{"compound": "GeSi2C2Sn", "space_group": "P3m1", "system": "neutral Sn vacancy (V_Sn), 24-atom host supercell, chemical potentials taken from the elemental phases", "method": "optB88-vdW", "remark": "doubtful: it includes the strain energy of another functional's geometry", "formation energy [eV]": 3.03}